Simulation summary

| crystal | space group | method | result |
|---|---|---|---|
| Ag$_{2}$CaSiSTe$_{3}$ | Cm | BEEF-vdW | CBM effective mass 0.17 m_e |
| Hg$_{2}$GeSiAs$_{4}$ | I$\bar{4}$ | r2SCAN | ΔH$_{f}$ -0.03 eV atom⁻¹ |
| LiZrMg$_{2}$ | P4/mmm | r2SCAN | ΔH$_{f}$ 0.01 eV atom⁻¹ |
| Al$_{3}$AuPd$_{5}$Zr$_{3}$ | Imm2 | AM05 | electronic density of states near the Fermi level (within about 0.4 eV) 0.555 states/eV per atom |